Calculated properties

At the r2SCAN+rVV10 level, a vacuum-separated HfO2 (-111) slab containing 6 cation layers and constructed from the monoclinic structure (space group P21/c) (bare, defects per 44 Å²: 2 Nd on Hf and 1 V_O, dopant position: middle layers) (remark: not checked against measurements) shows an average effective coordination number (ECN) of neodymium atoms of 7.2, an average Nd bond length of 2.380 Å, a mean QTAIM charge of Nd of 2.17 e, a closest Nd···Nd contact distance of 3.81 Å, a smallest separation between neodymium and a vacant oxygen site of 1.92 Å and an average change in bond vectors far from the dopants of 0.09 Å.